gaseous RhF(NH2), name: amidofluororhodium by binary-encounter-Bethe (BEB) theory on G0W0 levels//ωB97X-D3(BJ) (remark: not checked against measurements; a ground state's spin is unsure) -> total electron-impact ionization cross section at 10 eV 0.0659 Å², total electron-impact ionization cross section at 12 eV 0.578 Å², total electron-impact ionization cross section at 15 eV 1.72 Å², total electron-impact ionization cross section at 20 eV 3.81 Å², total electron-impact ionization cross section at 30 eV 6.70 Å², total electron-impact ionization cross section at 50 eV 9.25 Å²